Calculated properties

| Compound | Case | Method | Remark | Segregation energy from the same sort of site in bulk NiAl (negative if bound) (most stable site) [eV] |
|---|---|---|---|---|
| substitutional Si on the Al site at the Σ5(210)[001] symmetric tilt grain boundary of CsCl-type NiAl | solute concentration per unit boundary area: 1.36 nm⁻² | r2SCAN | not checked against measurements | -0.28 |